Calculated properties

crystal  system  theory  remark  ΔE for host + SbH$_{3}$(g) → host with Sb in place of one Si + 3/2 H$_{2}$(g) + Si(s) [eV]  solute segregation energy (zero at the corresponding site 5.0 Å deep, negative where this site is more stable) [eV]
one antimony atom incorporated on the silicon sublattice of TiSi at 0.7 Å below the Si/Ti-terminated (210) face  axes b < c < a  RPBE on rescaled rev-vdW-DF2 geometries  the same calculation in rev-vdW-DF2 missed its lab check on pure metals  -0.38  -1.30